Calculated properties

Compound, System, Method, Remark, Result
Ni(NO) on a NiSi(010) surface terminated by both Ni and Si atoms (indexed with b < a < c), -, optB88-vdW//rev-vdW-DF2, the same calculation in rev-vdW-DF2 missed its lab check, "formation energy relative to Ni(s), NH₃(g), H₂O(g) and H₂(g) 1.60 eV"
CH₂ adsorbate on Si-terminated CoSi₂(111) bearing 2.7 Co atoms nm⁻², surface cell area 1.12 nm², RPBE//rev-vdW-DF2, the same calculation in rev-vdW-DF2 missed its lab check on clean surfaces, reaction energy of formation from gaseous CH₄ and gaseous H₂ 1.26 eV; change in adsorption energy relative to the clean surface (positive = weaker binding) 0.08 eV
Al(CH₃CH(CH₂)CH₃) adspecies on the (110) surface of Al/Ru-terminated RuAl, -, rev-vdW-DF2, this method missed its lab check, "formation energy relative to Al(s), CH₄(g) and H₂(g) 0.84 eV"
SiC(CH₃)(NCH₃)₂(ads) on Ni(111), -, rev-vdW-DF2, "this method missed its lab check; some starts fell apart, so it may be short-lived", "ΔE_form (ref. CH₄(g), NH₃(g), SiH₄(g), H₂(g)) 3.90 eV"
hydrogen interstitial (H_i) in amorphous In-Zn oxide with In:Zn = 5:1, "15-site average, 2 In nearest neighbours, Fermi level at the conduction band minimum, against ½H₂", HSE06, a learned potential made the glass; not checked against measurements, "defect formation energy for q = -1, with only the hydride counted at q = -1 1.49 eV"
AlH(Me-amd) adsorbed on Al/Cu-terminated θ-CuAl2(101), "Me-amd: N,N'-dimethylacetamidinate", r2SCAN+rVV10//rev-vdW-DF2, the same calculation in rev-vdW-DF2 missed its lab check, "formation energy relative to Al(s), CH₄(g), NH₃(g) and H₂(g) 2.95 eV"
HCO(ad) on a Ru(101̄5) slab preloaded with 1.8 acac ligands per nm², "1.69 nm² cell, acac: acetylacetonate", rev-vdW-DF2, this method missed its lab check on clean surfaces, "formation energy referenced to gas-phase CH₄, H₂O and H₂ 0.55 eV"
SiHI2 adsorbed on Ni-terminated δ-Ni2Si(100) (axes b < a < c) precovered with 2.9 CH2CHCH2 per nm², 1.05 nm² cell, r2SCAN+rVV10//rev-vdW-DF2, "the same calculation in rev-vdW-DF2 missed its lab check on clean surfaces; the layer rearranges into a higher form than its reference, and a lower one may exist", "formation energy referenced to gas-phase HI, SiH₄ and H₂ -3.24 eV"
interstitial O near the interface of amorphous La2O3 on amorphous SiO2, "3.3 Å into the amorphous La2O3 from interface 1, bonded to 3 La + 1 O at charge 0, bonded to 4 La at charge -2, Fermi level at the VBM of amorphous La2O3, against O2 molecules", r²SCAN, one site in one model; not checked against measurements, defect formation energy in charge state 0 -0.55 eV
CH₂OH(ad) on a Rh(211) slab preloaded with 1.7 acac ligands per nm², "1.78 nm² cell, acac: acetylacetonate", r2SCAN+rVV10//rev-vdW-DF2, the same calculation in rev-vdW-DF2 missed its lab check on clean surfaces; the slab's lower magnetic state isn't used, "formation energy referenced to gas-phase CH₄, H₂O and H₂ 0.55 eV"
CH₂CCH(ads) on Ir(100), -, RPBE//rev-vdW-DF2, the same calculation in rev-vdW-DF2 missed its lab check, reaction energy of formation from gaseous CH₄ and gaseous H₂ 2.76 eV
chlorine interstitial (Cl_i) in amorphous Ga-Zn oxide with Ga:Zn = 1:5, "at a site where it rests at charge -1 as a chloride ion, with Cl bonded to Zn at 2.33 Å, Zn at 2.54 Å, Zn at 2.66 Å, Zn at 2.82 Å, Fermi level at the conduction band minimum, against ½Cl2", DD-PBE0, a learned potential made the glass; not checked against measurements; one site in one model; includes a lasting rearrangement of the glass, formation energy in charge state -1 -1.65 eV
SiCl₃ adsorbate on Si-terminated Mo₃Si(110) bearing 4.4 Cl atoms nm⁻², surface cell area 1.35 nm², RPBE//rev-vdW-DF2, the same calculation in rev-vdW-DF2 missed its lab check on clean surfaces, "formation energy referenced to gas-phase HCl, SiH₄ and H₂ -2.46 eV; change in adsorption energy relative to the clean surface (positive = weaker binding) 0.11 eV"
O interstitial near the amorphous HfO₂/monolayer MoS₂ interface, "0.4 Å into the monolayer MoS2 from interface 1, bonded to 3 Hf at charge +1, bonded to 3 Hf at charge -2, Fermi level at the VBM of monolayer MoS2, against O2 molecules", r2SCAN+rVV10, one site in one model; the defect moves or rebonds away from this site; its depth differs with its charge; not checked against measurements, defect formation energy in charge state +1 0.13 eV
Ru(PF₃) on Ru/Si-terminated RuSi(110) (CsCl type) with 6.2 P/nm² precoverage, surface cell area 0.97 nm², RPBE//rev-vdW-DF2, the same calculation in rev-vdW-DF2 missed its lab check on clean surfaces, "formation energy relative to Ru(s), HF(g), PH₃(g) and H₂(g) -1.39 eV; change in adsorption energy relative to the clean surface (positive = weaker binding) -0.85 eV"
Cl on O's site in amorphous Ga-Zn oxide (Ga:Zn = 1:2), "at an O site originally bonded to Ga at 1.85 Å, Zn at 2.01 Å, Zn at 2.01 Å, Zn at 2.10 Å, Fermi level at the conduction band minimum, against ½Cl2 and ½O2", HISS, "a learned potential made the glass; not checked against measurements; one site in one model; may include the glass's own relaxation; the ion has left its site, so it's more like an interstitial near a neutral vacancy", formation energy in charge state -1 2.06 eV
CHCHNH* on Al-terminated Ni₂Al₃(101̄1), -, RPBE//rev-vdW-DF2, the same calculation in rev-vdW-DF2 missed its lab check, "formation energy referenced to gas-phase CH₄, NH₃ and H₂ 1.70 eV"
SiH3SiHSiH3 adsorbed on Si-terminated HfSi(210) (axes b < c < a), -, r2SCAN+rVV10//rev-vdW-DF2, the same calculation in rev-vdW-DF2 missed its lab check, reaction energy of formation from gaseous SiH₄ and gaseous H₂ -2.25 eV
atomic H adsorbed on Al-terminated Al3Ti(110) precovered with 3.6 CH3CH(CH3)O per nm², 1.4 nm² cell, optB88-vdW//rev-vdW-DF2, the same calculation in rev-vdW-DF2 missed its lab check on clean surfaces, E_f [reference species: H₂(g)] -0.35 eV; change in adsorption energy relative to the clean surface (positive = weaker binding) -0.21 eV
interstitial H near the interface of SiO2 on relaxed Si0.25Ge0.75(001), "1.2 Å into the amorphous SiO2 from interface 2, bonded to 1 Ge at charge +1, bonded to 1 Si at charge -1, Fermi level at the VBM of Si0.25Ge0.75, against H2 molecules", HSE06, one site in one model; its rebonding leaves an atom further out short of a bond; not checked against measurements, defect formation energy in charge state 0 1.32 eV
interstitial O near the interface of ZrO2/SiO2 on Si(001), "1.5 Å into the amorphous SiO2 from interface 3, the second interface of SiO2 with ZrO2, bonded to 1 O + 1 Si at charge 0, bonded to 2 Si at charge -2, Fermi level at the VBM of Si, against O2 molecules", HISS, one site in one model; not checked against measurements, defect formation energy in charge state 0 0.92 eV
atomic Al adsorbed on Al-terminated Al3Ta(110) precovered with 17.2 Al per nm², 1.4 nm² cell, optB88-vdW//rev-vdW-DF2, the same calculation in rev-vdW-DF2 missed its lab check on clean surfaces, formation energy relative to Al(s) 0.39 eV; change in adsorption energy relative to the clean surface (positive = weaker binding) 0.17 eV
interstitial H near the interface of HfO2/SiO2 on Si0.75Ge0.25(001) strained to Si, "0.6 Å into the amorphous SiO2 from interface 4, the lower (001) face of Si0.75Ge0.25 against SiO2, bonded to 2 Si at charge +1, bonded to 1 Si at charge -1, Fermi level at the VBM of Si0.75Ge0.25, against H2 molecules", HSE06, one site in one model; not checked against measurements, defect formation energy in charge state -1 1.62 eV
"Cl-doped amorphous In-Ga-O (one Cl_O, In:Ga = 3:1)", "EF = EC, relative to ½Cl₂ and ½O₂, O site with In neighbors at 2.15, 2.16, 2.17 and 2.21 Å in the pristine host", HSE06, a learned potential made the glass; not checked against measurements; one site in one model; includes a lasting rearrangement of the glass, formation energy in charge state +1 1.87 eV